Simulation summary

At the r2SCAN+rVV10 level, a surface O atom (bonded to 3 Cu, and to Al of the adsorbate; 0.4 Å below the adsorbate-free surface's top heavy atom) beside reacted AlMe2Cl (split into CH3AlCl (on Cu and O) and CH3O (with O from the slab, with no bond to the surface)) on clean Cu2O(111) slab (areal coverage of 0.81 per square nanometer) (remark: another termination may be more stable; the surface is metastable, as it has a lower form; other products may be lower) shows a shortest O–Cu bond of 1.87 angstrom, a maximum O–Cu bond length of 2.07 angstrom and a bond length between surface O and adsorbate Al of 1.77 angstrom.